DFT results

bare NiAl(110), Cl atom (bonded to Ga) of intact adsorbed GaCl3, coverage 1.08 per nm² / r²SCAN+rVV10 (remark: at best metastable, as a reacted form is lower) / bond length Cl-Ga: 2.14 Å / height above the adsorbate-free surface's top heavy atom: 3.7 Å
gaseous gallium monochloride (GaCl), Cl atom (bonded to Ga), isolated molecule / r²SCAN+rVV10 / bond length Cl-Ga: 2.20 Å